Formula; Case; Method; Result
adsorbate-free GaN(10-10) at an in-plane lattice strain of +3.0%; neutral Al atom on Ga's site, 1.40 nm² surface cell; r2SCAN+rVV10; "mean Al–host bond length ⟨d⟩ at a site in the outermost atomic layer 1.84 Å; mean Al–host bond length with Al one atomic layer below the topmost layer 1.91 Å; d_mean of the Al–host bonds, Al in the 3rd atomic layer 1.93 Å; mean length of the Al atom's bonds to the host (in the fourth atomic layer) 1.92 Å; average Al–host bond length for Al in the sixth atomic layer 1.92 Å"
clean InP(110); reaction Al (adatom) + In (top layer) → Al (top layer) + In (adatom) (incorporation of an adatom), 1.47 nm² cell; r2SCAN+rVV10; "mean length of the Al atom's bonds to the host (as an adatom) 2.73 Å; mean length of the Al atom's bonds to the host (in the top layer) 2.32 Å"